DFT results

Within TASK on r²SCAN geometries, β-Ga2O3 (C2/m) with 4.17% Mn occupancy of the Ga sublattice (N_Mn = 1.6×10²¹ cm⁻³) (periodic neutral impurity centers of C1h symmetry, 6 O in the first coordination shell, pristine r2SCAN lattice vectors, non-SOC calculation) (remark: not checked against measurements; another form is close in energy, and other methods may prefer it) is found to have a mean energy of the 2nd-lowest spin-minority Mn d-like level in the CB above the VB edge of 5.86 eV, an energy of the bottom of the second-lowest minority-spin manganese d level in the conduction band above the valence-band maximum of 5.63 eV, a highest energy of the second-lowest minority-spin manganese d level in the conduction band above the valence-band top of 5.98 eV, a manganese (Mn) d level filling, second-lowest minority-spin level in the conduction band of 0.0 % and a Mn character of the second-lowest minority-spin Mn-d level in the CB of 66 %.